Simulation summary

formula	symmetry	case	theory	remark	result
Ag3AsS4	Pmn2_1	(100)-oriented surface, thickness t = 7.7 Å	MS0	doubtful: it includes the strain energy of another functional's geometry	E_surf 0.2 J m-2
FeLa3MnO14Sb3	R-3m	-	HSE06 hybrid DFT	-	net magnetization 0.4 μB/atom
Sn2HgSeTe2	C2	-	HSE06 hybrid DFT	-	density of states within about 0.4 eV of the Fermi energy 0.321 states/eV per atom
BFe2SiY	I4mm	-	HISS	doubtful: the run may have ended in a false, metastable or unconverged electronic or spin state	density of states within about 0.2 eV of the Fermi energy 0.341 states/eV per atom; spin polarisation in the vicinity of the Fermi level 5.24 %; maximum local spin moment 2.923 μB
Cu2Sc2Zn3	C2/m	-	DFT-LDA	-	calculated electronic band gap 0.0 eV
Mg2OsRuO8	P2	-	SOGGA	doubtful: it includes the strain energy of another functional's geometry	alloy formation enthalpy from the P2/c parent compounds MgRuO4 and MgOsO4 -10.16 meV per atom
Cd2HgTe3	Pmn21	(010) surface, 13.8 Å film	HSE06 hybrid DFT	-	ionization energy 5.7 eV
PbSe	P6_3/mmc	(10-10)-oriented surface, thickness t = 14.6 Å	HSE06 hybrid DFT	-	ionization energy 4.9 eV
PbC4O4	I41/amd	neutral C vacancy (2-fold site), 36-atom cell	r2SCAN meta-GGA	-	cell spin magnetic moment 2 μB; maximum local spin moment 0.686 μB
Sn5Ge7Si4	P3m1	Al substituting for Sn (next to 3 Si and 1 Sn), 1 in 15	GGA-PBEsol	doubtful: the moment doesn't fit the electron count, so bands are partly filled on this k-mesh	cell spin magnetic moment 0.547 μB; maximum local spin moment 0.042 μB
Nb2W	-	(001) thin film, ~10 Å thick, outermost Nb replaced by Ta	r2SCAN meta-GGA	-	work function φ 4.1 eV
LaMgPd4Sc2	R-3m	(11-20)-oriented surface, thickness t = 4.6 Å	GGA-PBEsol	-	density of states within about 0.2 eV of the Fermi energy 0.740 states/eV per atom